Calculated properties

## SrMgAl (Imma)
r2SCAN meta-GGA results
remark: metallic, and in good metals electrons carry most of the heat
Pugh ratio (K/G): 1.36
speed of longitudinal sound waves: 5.09 km s⁻¹
sound velocity vT (shear mode): 3.10 km s⁻¹
vm: 3.43 km s⁻¹
T_Debye: 340 K
minimum lattice thermal conductivity κ_min: 0.70 W m⁻¹ K⁻¹

## CuSbTe2 (Pnma), Sb-121 Mossbauer data
r2SCAN+rVV10 results
δ(Sb) relative to InSb: -4.80 mm/s
Mössbauer quadrupole coupling of antimony: 7.09 mm/s
Vzz at the Sb nucleus: -16.2 ×10²¹ V/m²
ηQ(Sb): 0.15

## CsRb3K2I6 (C2/m)
r2SCAN+rVV10 shifted to the HSE06 gap results
direct absorption onset at α = 1 μm⁻¹: 4.94 eV
computed blueshift of the absorption onset from the bandgap: 0.02 eV
direct absorption onset at α = 10 μm⁻¹: 5.70 eV
absorption coefficient at 589 nm from direct transitions: 0.00 per μm
ideal solar conversion efficiency of a 0.5 micron thick PV cell without phonon-assisted absorption: 0.0 %

## CsLaSnSe3 (P21/m)
r2SCAN+rVV10 shifted to the HSE06 gap results
computed blueshift of the absorption onset from the bandgap: 0.11 eV
direct absorption onset at α = 10 μm⁻¹: 2.30 eV
absorption coefficient at 589 nm from direct transitions: 2.2 per μm
ideal solar conversion efficiency of a 0.5 micron thick PV cell without phonon-assisted absorption: 26.9 %

## Zr4Co4Si7 (I4/mmm)
r2SCAN meta-GGA results
atomic volume: 14 A^3/atom

## C6H15N3O7 (C2/c)
r2SCAN+rVV10 results
me* (11° from [001]): 27 m₀
me* along b: 36 m₀

## Y2IrGa6 (C2/m)
r2SCAN meta-GGA results
number of electrons in occupied 4d states per Y atom: 2.2
band center ε_4d − EF of occupied Y states: -2.64 eV
number of electrons in occupied 5d states per Ir atom: 8.0
band center ε_5d − EF of occupied Ir states: -3.01 eV
number of electrons in occupied 4s states per Ga atom: 1.0
band center ε_4s − EF of occupied Ga states: -6.69 eV

## Na3Sr2PaSe6 (C2/m)
r2SCAN+rVV10 results
avg. Bader vol. (Na): 9.9 Å^3
avg. Bader vol. (Sr): 19.1 Å^3
avg. Bader vol. (Pa): 20.0 Å^3
avg. Bader vol. (Se): 40.1 Å^3

## CuSiO3·H2O dioptase
r2SCAN+U results
formation energy per atom: -1.8 eV atom⁻¹
experiment: formation enthalpy = -324.8 kcal/mol for CuSiO3(H2O) (dioptase)

## ReSeS (P-1)
r2SCAN+rVV10 shifted to the HSE06 gap results
static refractive index n(0): 3.44
clamped-ion dielectric permittivity ε(∞): 11.9
real part of the complex refractive index at 589 nm: 4.14
birefringence Δn at long wavelengths: 0.853
birefringence value (Δn) at λ = 589 nm: 1.569
direct absorption onset at α = 1 μm⁻¹: 1.66 eV

## Nb3Mo3Si2 (R32)
r2SCAN meta-GGA results
L*: 81
CIE a*: -1
yellowness (b*): 1
chroma (C*ab): 2

## ZrCoPtIn (F-43m)
r2SCAN meta-GGA results
real part of the dielectric function at 633 nm: 12
absorptive part ε2 of the complex permittivity for 633 nm light: 17

## Nb6MnAl2 (P-62m)
r2SCAN meta-GGA results
real part of the dielectric function at 633 nm: 2.5
absorptive part ε2 of the complex permittivity for 633 nm light: 25

## CuPd3O8 (C2/m)
r2SCAN + SOC results
magnetocrystalline anisotropy energy per unit volume: 0.059 MJ/m³
MCA energy: 0.049 meV per magnetic atom

## C12H20N2O6 (P-1)
r2SCAN+rVV10 results
electron effective mass m*: 2.30 m₀

## Ni4PtIn (F-43m)
r2SCAN meta-GGA results
rigidity modulus: 67.1 GPa
E-modulus: 181 GPa
transverse contraction ratio: 0.35
D_calc: 11.9 g cm⁻³
modulus of hydrostatic compression: 197 GPa
elastic anisotropy (universal index): 0.10

## CsCaUBr6 (P-31c)
r2SCAN+U results
E_VBM − E_VBM(opposite spin): 2.59 eV
onset of opposite-spin states above the bottom of the conduction band: 0.51 eV

## BaZnAsF (P4/nmm)
r2SCAN meta-GGA results
density of states effective mass for electrons: 0.39 m₀
electron effective density of states (Nc) at 300 K: 6.1e+18 per cm³
energy difference between the first and second conduction bands: 1.18 eV
hole effective mass: 0.52 m₀
mh* (DOS): 2.9 m₀
effective valence band density of states (300 K): 1.2e+20 per cm³

## Cs3Ag3As2 (R-3m)
HSE06 hybrid DFT results
computed minimum vertical gap between the valence and conduction bands: 2.11 eV
computed electronic band gap Eg with SOC included: 1.95 eV

## Sc2Pd6Ga (R-3m)
r2SCAN meta-GGA results
unscreened plasma frequency: 4.53 eV
Fermi-surface rms average of vF: 6.64 ×10⁵ m/s
ρ·λ: 16.5 ×10⁻¹⁶ Ω m²
smallest principal plasma frequency: 3.50 eV
maximum Drude plasma frequency: 6.08 eV
ρλ product along the best axis: 9.36 ×10⁻¹⁶ Ω m²

## LuRuAsO (P4/nmm)
r2SCAN meta-GGA results
distance between the nearest lutetium and oxygen atoms: 2.23 Å
distance between the nearest ruthenium and arsenic atoms: 2.41 Å

## Cd4Al6O12Se (I-43m)
r2SCAN meta-GGA results
formation energy per atom: -2.6 eV atom⁻¹

## SrRhGa11 (C2/m)
r2SCAN meta-GGA results
Vzz at the Sr nucleus: 3.99 ×10²¹ V/m²
ηQ(Sr): 0.49
Sr NQCC (absolute value): 29.4 MHz
highest NQR transition frequency for Sr: 4.81 MHz
Vzz at the Rh nucleus: -1.12 ×10²¹ V/m²
ηQ(Rh): 0.67

## CsLi2BaCl5 (P4/mmm)
r2SCAN+rVV10 results
me* in the ab plane: 0.85 m₀
electron effective mass along [001]: 1.2 m₀